DFT results

Calculations on RhIrGe2 (space group P21/c) ((2,2) superlattice) with r2SCAN meta-GGA yield a mean nearest-neighbour (NN) distance of iridium for a coordination number of 10 of 2.719 angstrom and a mean nearest-neighbour (NN) distance of rhodium for a coordination number of 10 of 2.710 angstrom.